First-principles data

Ge₂Te₃ [P-31m], freestanding sheet, 1L nanosheet | rVV10 | density of states within about 0.2 eV of the Fermi level: 0.566 states/eV per atom
Ti₂TaSn [P4₂/mmc], neutral Ta-site vacancy, relative to the pure elements, supercell of 32 atoms | HSE06 hybrid DFT (remark: doubtful: it includes the strain energy of another functional's geometry) | formation energy: 1.2 eV
RuSi4P4 [P1], As substituting for P (site 4 of 4), 1 in 24 | MS-PBEl (remark: doubtful: it includes the strain energy of another functional's geometry) | substitution energy: 0.6 eV
W₂MoCo₃ [Pmm2], neutral Mo-on-W antisite (next to 9 Co, 1 Mo and 2 W), relative to the pure elements, supercell of 36 atoms | r2SCAN meta-GGA | formation energy: 0.0 eV
CdZn₅S₆ [R3], substitutional Cl on the S site (site 4 of 4), 1 of 12 replaced | r2SCAN meta-GGA (remark: doubtful) | lattice constant c: 19.06 Å
Sr₃Ga₃Al₂ [P2₁/m], neutral Sr-site vacancy (15-fold site), relative to the pure elements, supercell of 32 atoms | DFT (PBEsol) | formation energy: 2.3 eV
Ta₂TiNb₃Pt₂ [C2] | SOGGA | reflectance at 589 nm: 66.36 % | refractive index at 589 nm: 4.042 | extinction coefficient at 589 nm: 4.757 | refractive index at 193 nm: 1.712 | extinction coefficient at 193 nm: 2.737
CaScAu4Al2 [R-3m], neutral Au vacancy (10-fold site), 32-atom cell | DFT (PBEsol) | density of states within about 0.4 eV of the Fermi level: 0.410 states/eV per atom
Nb₂W₂S₃Se₅ [Pm], neutral S-on-Se antisite (site 5 of 5), 24 atoms per supercell | HISS | density of states within about 0.4 eV of the Fermi level: 0.279 states/eV per atom
CoCuIn3 [P3m1], Al substituting for In (next to 3 Co and 3 Cu), 1 in 18 | SG4 | density of states within about 0.4 eV of the Fermi level: 0.426 states/eV per atom
Pt₃S₂Se₂Te₂ [P3m1], substitutional P on the S site (site 2 of 2), 1 of 8 replaced | r2SCAN+SOC (remark: doubtful: it includes the strain energy of another functional's geometry) | substitution energy: 0.1 eV
ZrBrCl [P2₁/m], freestanding sheet, 1L nanosheet | r2SCAN+D3(BJ)-ATM | calculated band gap: 0.6 eV